First-principles data

| Crystal | Space group | Method | Remark | Result |
|---|---|---|---|---|
| GdTa<sub>4</sub>C<sub>5</sub> | R-3m, rhombohedral | r2SCAN | - | formation enthalpy -0.6 eV atom⁻¹ |
| ZnAlPSe | Pmn21 | DD-RSH-CAM with spin-orbit coupling | - | theoretical DD-RSH-CAM E<sub>g</sub>(min. direct) − E<sub>g</sub>(fundamental) 0.02 eV |
| Cs<sub>2</sub>OsF<sub>6</sub> (cesium hexafluoroosmate(IV)) | P-3m1, trigonal | r2SCAN | the magnetic order is undecided | net spin moment 0.0 Bohr magnetons per atom |
| Co<sub>3</sub>Fe<sub>4</sub>AlO<sub>12</sub> | R3c, rhombohedral | r2SCAN+U | - | density ρ 5.51 g/cm^3; energy relative to competing phases 57 meV atom⁻¹ |
| RbCrI<sub>2</sub>F<sub>2</sub> | P4/mmm, tetragonal | r2SCAN+rVV10 | - | formation enthalpy -2.0 eV atom⁻¹ |
| Na2LiBe2F7 | P-421m | HSE06 | - | net spin moment 0.0 Bohr magnetons per atom |
| Sr<sub>2</sub>MnO<sub>3</sub>F | I4mm, tetragonal | r2SCAN | - | theoretical electronic band gap 1.0 eV |
| MnVF<sub>7</sub> | C2/m, monoclinic | r2SCAN+U | the magnetic order is undecided | net spin moment 0.3 Bohr magnetons per atom |